Computed values

r2SCAN on HSE06 geometries gives the Hf-Li pair (Hf_Al–Li_Al) in aluminium nitride (AlN) (charge 0, spin 1/2, about C1 symmetry, nucleus: Al with 4 N at 1.87 to 1.89 Å, 1.89 Å from the atom with the most spin, the higher in isotropic coupling's size of 2 such) (remark: the isotropic part lacks core polarization) an isotropic ²⁷Al hyperfine coupling a of -28.8 MHz and an axial ²⁷Al hyperfine coupling b (A∥ = a + 2b) of 0.92 MHz.